ωB97M-V//r²SCAN+rVV10 gives the reaction O-H* + (O)2HfCl2* → (O)3HfCl* + HCl (later ligand exchange; following O-H* + HfCl4 → O-HfCl3* + HCl and then O-H* + O-HfCl3* → (O)2HfCl2* + HCl; the grafted Hf is bonded to two O and one OH of the surface) on amorphous SiO2 with 4.1 OH/nm² (1.45 nm² slab cell) (remark: r2SCAN+rVV10 missed its lab check on barriers; one patch of a glass that a learned potential made) a forward activation energy of 0.94 eV, an Eb,rev referenced to the adsorbed products of 0.21 eV and an energetic span δE, max(Ej − Ei) with state j after state i, desorption included of 1.27 eV.

LAK on r²SCAN geometries gives an O atom (bonded to 1 In, 1 Ga and 1 Zn; 2.91 Å from the defect) at an O vacancy (charge 0; the missing O was bonded to 2 Ga and 2 Zn; nearest metals Ga at 1.2 Å, Zn at 1.8 Å, Zn at 1.9 Å, Ga at 2.6 Å and Ga at 2.9 Å) in low-density a-InGaZnO4 model with ρ = 5.53 g·cm⁻³ (remark: such values missed their lab check; a learned potential made the glass) a ¹⁷O quadrupolar coupling constant C_Q of 3.84 MHz.